Calculated properties

In2GaAlO6 in R3; RPBE (remark: doubtful: it includes the strain energy of another functional's geometry); formation energy: -1.73 eV/atom
Sn2Mn in #70; DFT (PBEsol) (remark: not the ground state; doubtful: it includes the strain energy of another functional's geometry); formation energy: 0.01 eV/atom [measured: Sn2Mn (tetragonal, I4/mcm): formation enthalpy -27.4 kJ/mol (298 K)]
CrWO6 in #99; r2SCAN meta-GGA (remark: doubtful: it includes the strain energy of another functional's geometry); formation energy: -1.77 eV/atom
AlZrB4 in #47; r2SCAN meta-GGA (remark: doubtful: it includes the strain energy of another functional's geometry); formation energy: -0.47 eV/atom
Hg6S3Se2Te in #156; rev-vdW-DF2; formation energy: -0.15 eV/atom
MnCoP in P-62m; SevenNet-l3i5 (machine-learned potential); formation energy: -0.63 eV/atom
Co3Ru3Nb2 in #115; RPBE (remark: doubtful: it includes the strain energy of another functional's geometry); formation energy: -0.09 eV/atom
VTiCSi in #160; r2SCAN meta-GGA; formation energy: -0.62 eV/atom
Pt2Ge in P63/mmc; revPBE (remark: doubtful: it includes the strain energy of another functional's geometry); formation energy: -0.19 eV/atom
PtVTe4 in #10; DFT (PBE) (remark: doubtful: it includes the strain energy of another functional's geometry); formation energy: -0.28 eV/atom
V2Nb3CN4 in #38; DFT (PBEsol); formation energy: -1.10 eV/atom
WZrGeSi3 in #38; PET-OMAD-S (machine-learned potential); formation energy: -0.36 eV/atom